{"compound": "La2ScSi2", "space_group": "#71", "method": "DFT (r2SCAN)", "quadrupole coupling size (Sc) [MHz]": 20.2, "highest NQR line (Sc) [MHz]": 4.23, "field gradient Vzz (Si) [×10²¹ V/m²]": 3.47, "field gradient's asymmetry (Si)": 0.64}
{"compound": "La2CuAu", "space_group": "#26", "method": "DFT (r2SCAN)", "interband ε2 (3 eV)": 7.0, "interband ε2 (5 eV)": 5.5}